DFT results

r2SCAN+rVV10 run on Ta3WMo2 in P4/mmm, #123 finished: N(E) within ~0.2 eV of E_F = 0.696 states/eV per atom
HSE06 run on NiPS in P2_1/c, #14, (110) surface, 7.7 Å thick film finished: N(E) within ~0.2 eV of E_F = 0.169 states/eV per atom
HISS run on Nb2Co2In in P4/mbm, #127, (101) surface, 8.4 Å thick film finished: N(E) within ~0.2 eV of E_F = 0.305 states/eV per atom
r2SCAN run on W5Ag, slab model of the (010) surface, ~14 Å thick ({100} of the parent cubic lattice), outermost W replaced by Re finished: N(E) within ~0.2 eV of E_F = 0.810 states/eV per atom
HISS run on IrRhCoNi in R3m, #160, (11-20) surface, 7.9 Å thick film finished: N(E) within ~0.2 eV of E_F = 0.289 states/eV per atom, spin polarization near the Fermi level = -9.83 %, maximum local spin moment = 2.308 μ_B
PBEsol run on MoIr3Al2 in P4/mmm, #123, (110) surface, 8.1 Å thick film finished: N(E) within ~0.2 eV of E_F = 0.690 states/eV per atom
rVV10 run on RhNi3 in Pm-3m, #221 finished: N(E) within ~0.2 eV of E_F = 1.718 states/eV per atom, average Fermi velocity = 2.348 10⁵ m/s, spin polarization near the Fermi level = -51.98 %, maximum local spin moment = 0.733 μ_B, magnetocrystalline anisotropy per atom (positive favours an easy axis over an easy plane) = 0.000 meV per atom, K_MCA (> 0 for an easy axis) = 0.000 MJ/m³
v2-sregTM run on Nb2Cu in I4/mcm, #140, (101) surface, 13.3 Å thick film finished: N(E) within ~0.2 eV of E_F = 1.137 states/eV per atom
HSE06 run on LaZrNbN3 in P21/m, (100) surface, 11.2 Å film finished: N(E) within ~0.2 eV of E_F = 0.301 states/eV per atom
r2SCAN+rVV10 run on Cu5Al4 in I4/mmm, #139, (110) surface, 22.2 Å thick film (remark: doubtful) finished: N(E) within ~0.2 eV of E_F = 0.285 states/eV per atom
r2SCAN run on Hf5Mn4Ru in P4/mmm, #123, (110) surface, 8.9 Å thick film finished: N(E) within ~0.2 eV of E_F = 0.848 states/eV per atom, spin polarization near the Fermi level = -22.78 %, maximum local spin moment = 3.569 μ_B
r2SCAN run on Hf4NbC5 in I4/m, #87, (100) surface, 7.2 Å thick film finished: N(E) within ~0.2 eV of E_F = 0.280 states/eV per atom
HSE06 run on ZrTiAs in I4/mmm, #139, (100) surface, 7.5 Å thick film finished: N(E) within ~0.2 eV of E_F = 0.713 states/eV per atom
r2SCAN run on La2GaTe in R-3m, #166, (11-20) surface, 4.3 Å thick film (remark: doubtful) finished: N(E) within ~0.2 eV of E_F = 0.960 states/eV per atom
r2SCAN+SOC run on Pt6Ga8Si in R-3, #148, (10-11) surface, 11.7 Å thick film finished: N(E) within ~0.2 eV of E_F = 0.294 states/eV per atom
r2SCAN run on V4ZnC2S in P-6m2, (11-20) surface, 6.0 Å film finished: N(E) within ~0.2 eV of E_F = 0.776 states/eV per atom
BLYP run on V3Cu2 in I4/mmm, #139 finished: N(E) within ~0.2 eV of E_F = 0.754 states/eV per atom
r2SCAN+D3(BJ)-ATM run on YPd2Zn4 in P4_2/mnm, #136, (100) surface, 3.7 Å thick film (remark: doubtful) finished: N(E) within ~0.2 eV of E_F = 0.589 states/eV per atom
PBEsol run on Ni2GaP in P2_1/c, #14, (010) surface, 8.4 Å thick film finished: N(E) within ~0.2 eV of E_F = 0.564 states/eV per atom
PBEsol run on Co3Si in Pmmn, #59, (100) surface, 4.0 Å thick film finished: N(E) within ~0.2 eV of E_F = 1.194 states/eV per atom, spin polarization near the Fermi level = -60.56 %, maximum local spin moment = 1.412 μ_B
PBEsol run on YFe4As2 in P4_2/mnm, #136, (100) surface, 10.7 Å thick film finished: N(E) within ~0.2 eV of E_F = 0.956 states/eV per atom, spin polarization near the Fermi level = 8.76 %, maximum local spin moment = 2.242 μ_B
HSE06 run on Ta7Cr6 in R-3m, #166, (10-11) surface, 8.4 Å thick film finished: N(E) within ~0.2 eV of E_F = 0.685 states/eV per atom
HSE06 run on Sc4IrCu2Al in R-3m, #166 finished: N(E) within ~0.2 eV of E_F = 0.463 states/eV per atom
SOGGA run on Hf5TaFe4 in P4/mmm, (110) surface, 8.8 Å film finished: N(E) within ~0.2 eV of E_F = 0.986 states/eV per atom
BEEF-vdW run on Y4Ga2O in I4/mmm, #139, (100) surface, 11.2 Å thick film finished: N(E) within ~0.2 eV of E_F = 0.729 states/eV per atom
PBEsol run on Au4AgSn in C2/m finished: N(E) within ~0.2 eV of E_F = 0.242 states/eV per atom
PBEsol run on Ba5Ca, (10-10) film, about 13 Å thick ({11-20} on the underlying hexagonal axes), with Mg for the outermost Ba finished: N(E) within ~0.2 eV of E_F = 1.054 states/eV per atom
PBEsol run on V7Cr in I4/mmm finished: N(E) within ~0.2 eV of E_F = 1.566 states/eV per atom
PBEsol run on TiWNi2Si2 in P2_1/m, #11, (100) surface, 12.1 Å thick film finished: N(E) within ~0.2 eV of E_F = 0.699 states/eV per atom
rVV10 run on NbWS3Se in Pm, sheet, 1 layer finished: N(E) within ~0.2 eV of E_F = 0.481 states/eV per atom
HSE06 run on ZrGa2Al3 in C2/c, (001) surface, 11.7 Å film finished: N(E) within ~0.2 eV of E_F = 0.266 states/eV per atom
LDA run on MnAuAg in I4mm, #107, (110) surface, 11.8 Å thick film (remark: doubtful) finished: N(E) within ~0.2 eV of E_F = 0.473 states/eV per atom